| formula | symmetry | system | theory | remark | result | measured |
|---|---|---|---|---|---|---|
| Ge₃Te₄ | R-3m | (01-18) slab | r2SCAN+rVV10 | - | surface energy per unit area 0.35 J/m² | - |
| CuMnZr₄ | I422 | - | DFT (r2SCAN) | - | magnetic moment 0.00 μB/atom | - |
| BaCaGe₂Zn₂ | P-3m1 | spin-paired calculation | DFT (r2SCAN) | - | average volume per atom 24.4 A^3/atom | - |
| double perovskite CuO₆Sr₂Te | - | - | DFT (r2SCAN) | not an altermagnet | spin polarisation of the current along its most favourable direction 0.00 %; maximum altermagnetic spin splitting 0.00 eV; average altermagnetic (AM) splitting of opposite-spin bands 0.000 eV | - |
| Ga₅MnV | Cmmm | - | DFT (r2SCAN) | - | calculated E_gap 0.00 eV | - |
| FeS | P4/nmm | spin-paired calculation | r2SCAN+rVV10 | - | theoretical density 4.63 g cm⁻³; atomization energy per atom 4.31 eV/atom; DOS at the Fermi level 0.414 per eV per atom | FeS (mackinawite, P4/nmm): density = 4.3 g/cm³ (natural mineral, minor Ni, calculated from X-ray cell); FeS (phase not stated): cohesive energy = 792 kJ/mol (heats of formation) |
| Sr2CaUO6 | P21/c | - | DFT (r2SCAN) | - | theoretical density 5.98 g cm⁻³; energy above the convex hull of competing phases -18 meV/atom; atomization energy per atom 6.21 eV/atom | - |
| S4N2 | P42nm | - | DFT (r2SCAN) | - | average volume per atom 21.1 A^3/atom | - |
| As₇Ga₈N | F-43m | - | DFT (r2SCAN) | - | shear modulus G 47 GPa; Young's modulus E 117 GPa | - |
| CoNb₄Si | P4/mcc | (1 1 0) slab, spin-paired calculation | DFT (PBEsol) | - | surface energy per unit area 2.83 J/m² | - |
| V2B | I4/mcm | - | DFT (r2SCAN) | - | magnetic moment 0.00 μB/atom | - |
| TaMn2 | P63/mmc | - | DFT (r2SCAN) | - | theoretical density 11.30 g cm⁻³; energy above the convex hull of competing phases -8 meV/atom; atomization energy per atom 4.90 eV/atom; DOS at the Fermi level 0.78 per eV per atom | - |
| AsCo₂ | Amm2 | - | DFT (r2SCAN) | - | ΔHf 0.00 eV/atom | AsCo2 (phase not stated): formation enthalpy = -13.5 kcal/mol (298 K) |
| SrMn2F6 | Pbcn | - | r2SCAN+U | - | average volume per atom 14.2 A^3/atom | - |
| NiSbSn | Pmn2₁ | - | the RPA on the bulk modulus (on r2SCAN's orbitals) | - | B_RPA 89 GPa | - |
| InSnZr | I4₁/amd | (1 1 4) slab | DFT (r2SCAN) | - | electron work function 4.07 eV | - |
| Fe9Ga | R-3m | - | DFT (r2SCAN) | - | theoretical density 8.03 g cm⁻³; energy above the convex hull of competing phases 3 meV/atom; atomization energy per atom 4.53 eV/atom; DOS at the Fermi level 0.65 per eV per atom | - |
| Al₃Hf₂Ni | R-3m | - | DFT (r2SCAN) | - | shear modulus G 104 GPa; Young's modulus E 250 GPa | - |
| YHfNi | Cmcm | - | DFT (r2SCAN) | - | ΔHf -0.23 eV/atom | - |
| PSc₃ | Cmcm | spin-paired calculation | DFT (r2SCAN) | - | ΔHf -0.89 eV/atom | - |
| ordered Hf₀.₇₅Ti₀.₂₅N | R-3m | - | DFT (PBEsol) | - | calculated E_gap 0.00 eV | - |
| H₅Na₂Ni | P4/mmm | - | the RPA on a reaction (on r2SCAN's orbitals) | - | RPA H₂ release energy -0.06 eV per molecule | - |
| H₃KLi₂O₃ | Cmcm | - | the RPA on the volume (on r2SCAN's orbitals) | - | volume in the random-phase approximation 9.85 A^3/atom | - |
| YMnSi | P4/nmm | - | r2SCAN with spin-orbit coupling in second variation | - | μ_orb of the most magnetic atom (r2SCAN) 0.003 Bohr magnetons | - |